optB86b-vdW predicts that a 4-layer stack of H-MoTe2 in AbA CaC AbA BcB stacking (sites lettered from the bottom, anions in capitals) (remark: not checked against measurements) has a lattice parameter fixed to that of the isolated monolayer of 3.518 Å, an interlayer binding energy per unit area per interface of 24.87 meV Å⁻², an electrostatic potential jump from the vacuum below to the vacuum above of -57.0 mV and an out-of-plane polarization P_2D (positive upward) of -0.505 pC/m. r²SCAN+rVV10 predicts that a stack of MoSe2, MoSe2 and WSe2 (bottom to top) in AbA BaB CbC stacking (registry given bottom first, anions in caps, strained to a shared lattice constant a) (remark: not checked against measurements) has a lattice parameter a of 3.303 Å, an in-plane biaxial strain of the MoSe2 layer of 0.01 %, an in-plane biaxial strain of the WSe2 layer of -0.02 %, an interlayer binding energy per unit area per interface of 21.84 meV Å⁻², an electrostatic potential jump from the vacuum below to the vacuum above of 84.2 mV and an out-of-plane polarization P_2D (positive upward) of 0.746 pC/m. optB86b-vdW gives a vertical stack of 4 MoSe2 monolayers arranged as AbA CaC AbA BaB (sites labeled bottom to top, uppercase for anions and lowercase for cations) (remark: not checked against measurements) a lattice parameter fixed to that of the isolated monolayer of 3.291 Å, an interlayer binding energy per unit area per interface of 25.09 meV Å⁻², an electrostatic potential jump from the vacuum below to the vacuum above of -0.1 mV and an out-of-plane polarization P_2D (positive upward) of -0.001 pC/m. rev-vdW-DF2 predicts that a bilayer of α-In2Se3 (fourfold side up) on α-In2Se3 (fourfold side down) sliding from AbBcA BaCcB to AbBcA CbAaC stacking (under a vertical pressure of 2 GPa, sites lettered from the bottom, anions in capitals) (remark: not checked against measurements; a layer's own planes slip at some shifts, so it may keep its form only by symmetry) has a lattice parameter fixed to that of the isolated monolayer of 4.057 Å, a change in the vacuum-to-vacuum electric potential difference, top minus bottom of -100.3 mV and a switchable 2D polarization (half the absolute change in out-of-plane dipole moment per unit area) of 0.444 pC/m. DFT-LDA gives a 5-layer stack of WS2 in AbA BaB AcA CaC AcA stacking (sites lettered from the bottom, anions in capitals) (remark: not checked against measurements) a lattice parameter fixed to that of the isolated monolayer of 3.131 Å, an electrostatic potential jump from the vacuum below to the vacuum above of -79.0 mV and an out-of-plane polarization P_2D (positive upward) of -0.699 pC/m. DFT-LDA gives an antiparallel SnS2 homobilayer switching from AbC AcB to AbC BaC stacking by interlayer sliding (under -2% biaxial strain, stacking listed bottom to top, anions in uppercase) (remark: not checked against measurements) a unit-cell parameter frozen at the single-layer value for the imposed strain of 3.547 Å, a change in the vacuum-to-vacuum electric potential difference, top minus bottom of -27.5 mV, a switchable 2D polarization (half the absolute change in out-of-plane dipole moment per unit area) of 0.122 pC/m, an energy barrier to lateral sliding of the layers of 18.71 meV per unit cell, an areal sliding energy barrier of 1.717 meV Å⁻² and a τ_max for interlayer sliding of 432 MPa. optB86b-vdW predicts that an antiparallel bilayer of GaSe-type AlS on H-MoTe2 sliding from AbA BaaB to AbA CbbC stacking (sites lettered from the bottom, anions in capitals, strained to a common lattice) (remark: not checked against measurements) has a lattice parameter a of 3.540 Å, a change in the vacuum-to-vacuum electric potential difference, top minus bottom of 42.9 mV and a switchable 2D polarization (half the absolute change in out-of-plane dipole moment per unit area) of 0.190 pC/m. DFT-LDA gives a stack of 5 WSe2 monolayers arranged as AbA BaB AcA CbC BcB (sites labeled bottom to top, uppercase for anions and lowercase for cations) (remark: not checked against measurements) a lattice parameter fixed to that of the isolated monolayer of 3.252 Å, an electrostatic potential jump from the vacuum below to the vacuum above of -130.7 mV and an out-of-plane polarization P_2D (positive upward) of -1.157 pC/m. optB86b-vdW gives a 3-layer stack of BN in Ab Ca Ac stacking (sites labeled bottom to top, uppercase for anions and lowercase for cations) (remark: not checked against measurements) a lattice parameter fixed to that of the isolated monolayer of 2.510 Å, an interlayer binding energy per unit area per interface of 24.90 meV Å⁻², an electrostatic potential jump from the vacuum below to the vacuum above of -143.3 mV and an out-of-plane polarization P_2D (positive upward) of -1.269 pC/m. optB86b-vdW gives an antiparallel PtSe2 homobilayer switching from AbC AcB to AbC BaC stacking by interlayer sliding (under +2% biaxial strain, stacking listed bottom to top, anions in uppercase) (remark: not checked against measurements) a unit-cell parameter frozen at the single-layer value for the imposed strain of 3.784 Å, a change in the vacuum-to-vacuum electric potential difference, top minus bottom of -167.6 mV, a switchable 2D polarization (half the absolute change in out-of-plane dipole moment per unit area) of 0.742 pC/m, a 2D stiffness coefficient C11 of a single layer of 68.5 N/m and a 2D stiffness coefficient C12 of a single layer of 15.6 N/m. r²SCAN+rVV10 gives 2L MoS2 (R-type, AbA BcB → AbA CaC sliding) (sites labeled bottom to top, uppercase for anions and lowercase for cations) a lattice parameter fixed to that of the isolated monolayer of 3.171 Å, a change in the vacuum-to-vacuum electric potential difference, top minus bottom of 108.0 mV and a switchable 2D polarization (half the absolute change in out-of-plane dipole moment per unit area) of 0.478 pC/m. rev-vdW-DF2 predicts that a stack of MoS2, WS2 and MoS2 (bottom to top) in AbA CaC AbA stacking (sites lettered from the bottom, anions in capitals, strained to a common lattice) (remark: not checked against measurements) has a lattice parameter a of 3.166 Å, an interlayer binding energy per unit area per interface of 22.51 meV Å⁻², an electrostatic potential jump from the vacuum below to the vacuum above of 0.0 mV and an out-of-plane polarization P_2D (positive upward) of 0.000 pC/m. DFT-LDA predicts that an antiparallel bilayer of MgCl2 on H-MoTe2 sliding from AbA BaC to AbA CbA stacking (registry given bottom first, anions in caps, strained to a shared lattice constant a) (remark: not checked against measurements) has a lattice parameter a of 3.495 Å, a change in the vacuum-to-vacuum electric potential difference, top minus bottom of 14.6 mV, a switchable 2D polarization (half the absolute change in out-of-plane dipole moment per unit area) of 0.065 pC/m, a barrier height ΔE for sliding out of the AbA BaC registry of 14.04 meV per unit cell, a sliding barrier per unit area Eb/A from AbA BaC stacking of 1.327 meV Å⁻² and a sliding barrier (out of AbA CbA stacking) of 4.59 meV per unit cell. rev-vdW-DF2 gives a 4-layer stack of InSe in AbbA BccB CaaC AccA stacking (sites labeled bottom to top, uppercase for anions and lowercase for cations) (remark: not checked against measurements) a lattice parameter fixed to that of the isolated monolayer of 4.035 Å, an interlayer binding energy per unit area per interface of 15.75 meV Å⁻², an electrostatic potential jump from the vacuum below to the vacuum above of -14.5 mV and an out-of-plane polarization P_2D (positive upward) of -0.128 pC/m. rev-vdW-DF2 predicts that a bilayer of H-WSTe (Te-W-S from the bottom) on WSe2 sliding from AbA BcB to AbA CaC stacking (registry given bottom first, anions in caps, strained to a shared lattice constant a) (remark: not checked against measurements) has a lattice parameter a of 3.322 Å, a change in the vacuum-to-vacuum electric potential difference, top minus bottom of 75.3 mV and a switchable 2D polarization (half the absolute change in out-of-plane dipole moment per unit area) of 0.333 pC/m. optB86b-vdW gives a 3-layer stack of GaS in AbbA CaaC AbbA stacking (sites labeled bottom to top, uppercase for anions and lowercase for cations) (remark: not checked against measurements) a lattice parameter fixed to that of the isolated monolayer of 3.592 Å, an interlayer binding energy per unit area per interface of 19.22 meV Å⁻², an electrostatic potential jump from the vacuum below to the vacuum above of 0.0 mV and an out-of-plane polarization P_2D (positive upward) of 0.000 pC/m.